1. third transition state in the aqueous cleavage of the Sn-O bond of Sn(OH)3-OSi(OH)3 (a cluster model of a silicate of Sn) by HF with H3O⁺, 3 further explicit waters, etchant at 1 mol/L, its parts already together, a path on which the metal first binds the new group; at this point: Sn-O breaks: B3LYP-D4/C-PCM Sn–O distance to the leaving group 2.565 Å
2. second intermediate in the aqueous cleavage of the Sn-O bond of Sn(CH3)2(OH)-OSn(OH)2CH3 (a cluster model of a tin-oxo resist) by HF, 3 further explicit waters, etchant at 1 mol/L, a path on which the metal first binds the new group; at this point: with the bond whole and a new group other than water on the metal: B3LYP-D4/C-PCM Sn–O distance to the leaving group 2.079 Å, new Sn–F bond length 2.122 Å, angle between the newly formed bond and the leaving-group bond 86 °
3. third intermediate in the aqueous cleavage of the Sn-O bond of Sn(CH3)2(OH)-OSn(OH)2CH3 (a cluster model of a tin-oxo resist) by HF2⁻, 3 further explicit waters, etchant at 1 mol/L, a path on which the metal first binds the new group; at this point: with the bond whole and a new group other than water on the metal: B3LYP-D4/C-PCM Sn–O distance to the leaving group 2.070 Å
4. first intermediate in the cleavage of the Sn–O bond of the SnO2 cluster model Sn(OH)3-OSn(OH)3 by H3PO4 in aqueous solution, 2 further explicit waters, etchant at 1 mol/L, a path on which the metal first binds the new group; at this point: with the bond whole and a new group other than water on the metal: B3LYP-D4/C-PCM Sn–O distance to the leaving group 2.148 Å